Computed values

We ran PBE on AlZrTaC3 (space group C2/m) and found that its density is 8.123 g/cm³, its mean distance to the nearest neighbour is 2.218 Å, its lattice constant a is 5.523 Å, its lattice constant b is 9.643 Å, its lattice constant c is 5.461 Å and its β of the conventional cell is 109.6 °.

We ran PBEsol on Zr2SiGe (space group Pmn2_1) (-1% equibiaxial strain in (001)) and found that its longest distance from Zr to its first shell of neighbours is 2.974 Å and its strain normal to the (001) plane is 0.535 %.

We ran PBE on VTa2C3 (space group I4/mmm) (+1.5% equibiaxial strain in (001)) and found that its density of states within about 0.2 eV of the Fermi level is 0.438 states/eV per atom, its energy relative to the unstrained cell is 11.34 meV/atom and its mean in-plane stress, positive in tension is 10.81 GPa.

We ran PBE on Sn2Ag3Co3 (space group P4mm) (at 10 GPa) and found that its density of states within about 0.2 eV of the Fermi level is 0.747 states/eV per atom, its spin polarisation near the Fermi level is -34.12 % and its largest spin moment on one atom is 0.650 μB.

We ran PBE on K2CoNiF6 (space group P4/mmm) (remark: doubtful: a missing or small moment may come from starting with too little spin, or none) and found that its density of states within about 0.2 eV of the Fermi level is 0.532 states/eV per atom.

We ran PBE on PdAg3 (space group I4/mmm) (+3% uniaxial strain along [001], other dimensions held) and found that its lowest optical phonon at the zone centre (negative if imaginary) is 101.8 cm⁻¹.

We ran LDA on HfSiO4 (space group Cmmm) (-1.2% biaxial strain in the (001) plane) and found that its calculated smallest direct gap is 1.732 eV.

We ran PET-OMat-S (machine-learned potential) on Al6NbTa (space group C2/m) and found that its formation energy is -0.4 eV per atom.